crystal; symmetry; system; theory; remark; result
(11-20) In4NP3 surface; P3m1; 6.0 Å thick layer; PBEsol+D3; -; calculated minimum direct band gap 0.763 eV
Al2Ga3InN6; Pmm2; nitrogen-site carbon (C_N) (site 2 of 4), substituted fraction x = 1/12; HSE06; doubtful: it includes the strain energy of another functional's geometry; substitutional energy 4.27 eV
(100) BiPd2Ca2 surface; C2/c; 9.7 Å thick layer; r2SCAN+SOC; -; ionization potential (IP) 2.88 eV
Bi2Pd4Hf3Sb2; Fmm2; hafnium-site scandium (Sc_Hf) (site 2 of 2), substituted fraction x = 1/9; r2SCAN+D3(BJ)-ATM; doubtful: it includes the strain energy of another functional's geometry; substitutional energy -0.68 eV
Co2HfSi2; I4/mmm; Sb substituting for Si, 1 in 10; MACE-MPA-0 (machine-learned potential); -; substitutional energy 1.97 eV
InBiO4; P2/c; Zn substituting for In, 1 in 4; rev-vdW-DF2; doubtful: it includes the strain energy of another functional's geometry; substitutional energy 2.54 eV
Ag8Sb; I4/mmm; -; MACE-MPA-0 (machine-learned potential); -; formation energy from the elements 0.01 eV atom⁻¹
(010) CuV5 surface; Cmmm; 12.0 Å thick layer; vdW-DF-cx; -; surface energy σ 3.43 J m-2
silver antimony ditelluride; P-3m1; neutral tellurium-on-silver antisite (Te_Ag) (site 1 of 2), 36-atom supercell, elemental reference states; PET-OMat-S (machine-learned potential); -; formation enthalpy -0.01 eV
PtPd8Te6; Pm; middle one of the dopant pairs; r2SCAN; -; "mean density of states in a window of roughly ±0.4 eV centred on EF 0.517 states/eV per atom; binding energy Eb of the defect pair (negative for attraction) -0.005 eV"
KFr2Cl3; P-3m1; -; r2SCAN; -; formation energy from the elements -2.16 eV atom⁻¹
(110) GaSrSb surface; Pnma; 8.3 Å thick layer; HSE06; -; work function 3.39 eV
Pd3Cu7; P-1; Ag substituting for Pd (next to 12 Cu), 1 in 9; r2SCAN+rVV10; -; mean density of states in a window of roughly ±0.4 eV centred on EF 0.317 states/eV per atom
(110) Ni2ScSb surface; Fm-3m; 6.5 Å thick layer; r2SCAN; -; work function 3.96 eV
Mn6BSi2; P-62m; -; LDA; -; magnetic moment 0.79 Bohr magnetons per atom
(0001) Sn3Ni2 surface; P6_3/mmc; 18.5 Å thick layer; LDA; -; work function 4.19 eV